DFT results

[BEEF-vdW] Rh2In9 (space group P21/c), (001) surface, 14.5 Å film: density of electronic states g(E) within roughly 0.2 eV on either side of the Fermi level = 0.379 states/eV per atom
[DFT (r2SCAN)] Ru5Pt (11-20) surface (space group P-6m2, no. 187), 5.4 Å thin film: density of electronic states g(E) within roughly 0.2 eV on either side of the Fermi level = 1.342 states/eV per atom
[DFT (r2SCAN)] Sr2P (001) surface (space group Fd-3m, no. 227), 9.3 Å thin film: density of electronic states g(E) within roughly 0.2 eV on either side of the Fermi level = 0.559 states/eV per atom
[DFT (r2SCAN)] BaIn (010) surface (space group Cmcm, no. 63), 18.7 Å thin film (remark: doubtful): density of electronic states g(E) within roughly 0.2 eV on either side of the Fermi level = 0.337 states/eV per atom
[DFT-PBEsol] BaCo6As4 (101) surface (space group I4/mmm, no. 139), 3.7 Å thin film (remark: doubtful): density of electronic states g(E) within roughly 0.2 eV on either side of the Fermi level = 1.041 states/eV per atom, spin polarization near EF = 6.62 %, max. atomic spin moment ms = 1.310 μ_B
[rev-vdW-DF2] Y2Au2Pb, (100)-oriented film, with a thickness of about 8 Å (remark: doubtful): density of electronic states g(E) within roughly 0.2 eV on either side of the Fermi level = 0.662 states/eV per atom
[DFT-PBEsol] ZrCo4P2 (space group P42/mnm), (001) surface, 3.5 Å film: density of electronic states g(E) within roughly 0.2 eV on either side of the Fermi level = 1.144 states/eV per atom, spin polarization near EF = -36.43 %, max. atomic spin moment ms = 0.953 μ_B
[r2SCAN+SOC] TiIrAl2 (space group I-4m2), (100) surface, 9.7 Å film: density of electronic states g(E) within roughly 0.2 eV on either side of the Fermi level = 0.578 states/eV per atom
[GAM] Mg4ScZn5 (space group P4/mmm, no. 123) (remark: doubtful): density of electronic states g(E) within roughly 0.2 eV on either side of the Fermi level = 0.421 states/eV per atom
[hybrid DFT (HSE06)] Mg2Pt3Al (010) surface (space group Cmmm, no. 65), 18.5 Å thin film: density of electronic states g(E) within roughly 0.2 eV on either side of the Fermi level = 0.261 states/eV per atom
[HSEsol] Zr2TiNi (space group P4mm, no. 99): density of electronic states g(E) within roughly 0.2 eV on either side of the Fermi level = 0.855 states/eV per atom, ⟨vF⟩ = 3.306 10⁵ m/s
[HSE12s] SrCaAu2Zn2 (11-20) surface (space group P-3m1, no. 164), 4.5 Å thin film: density of electronic states g(E) within roughly 0.2 eV on either side of the Fermi level = 0.621 states/eV per atom
[hybrid DFT (HSE06)] ThFe2Ge2 (101) surface (space group I4/mmm, no. 139), 3.8 Å thin film: density of electronic states g(E) within roughly 0.2 eV on either side of the Fermi level = 0.351 states/eV per atom, spin polarization near EF = 25.71 %, max. atomic spin moment ms = 2.800 μ_B
[hybrid DFT (HSE06)] SrPt2CuGa (100) surface (space group I-4m2, no. 119), 4.2 Å thin film: density of electronic states g(E) within roughly 0.2 eV on either side of the Fermi level = 0.311 states/eV per atom
[DFT (LDA)] LaIrZn (11-20) surface (space group P-6m2, no. 187), 8.6 Å thin film: density of electronic states g(E) within roughly 0.2 eV on either side of the Fermi level = 0.491 states/eV per atom
[DFT (r2SCAN)] Sr2NiCu, (10-10)-oriented film, around 7 Å in thickness, indices relative to the ordered structure's axes, outermost Cu exchanged for Ag (remark: doubtful): density of electronic states g(E) within roughly 0.2 eV on either side of the Fermi level = 0.672 states/eV per atom